Calculated properties

With r2SCAN, we obtain for zinc azide (space group C2) a modulus of elasticity in shear of 8 GPa and an elastic modulus of 21 GPa. With r2SCAN, we obtain for GdPt3 (space group Pm-3m) a net magnetization of 0.00 μB per atom. With r2SCAN, we obtain for Y2MnCo2 (space group Cmce) a V/N of 19.1 A^3/atom. With r2SCAN, we obtain for the La3AgGeS7(10-10) surface (space group P6_3) (remark: on (10−10), next to La and S) a ΔE‡_diss(H2*, r²SCAN) of 0.87 eV, a H2 dissociation barrier starting from the gas-phase molecule at the r2SCAN level of 0.726 eV, an energy of dissociatively adsorbed H2 with adjacent fragments, using the r²SCAN functional of 0.64 eV and a r2SCAN saddle-point energy for H2 dissociation of 0.73 eV. With r2SCAN+rVV10, we obtain for HfMoSi (space group Pnma) a modulus of elasticity in shear of 116 GPa and an elastic modulus of 291 GPa. With HSE06+D3, we obtain for BiAu3(NO2)4(NO3)16 (space group P-1) a V/N of 13.4 A^3/atom. With r2SCAN, we obtain for Ti3Sn2O10 (space group Cmm2) a calculated density of 5.40 g cm⁻³, a formation energy with respect to competing phases of 36 meV atom⁻¹ and an energy of cohesion of 5.95 eV/atom. Calculations on Hf3SnC (space group Cmcm) with r2SCAN+rVV10 yield a formation energy from the elements of -0.75 eV/atom.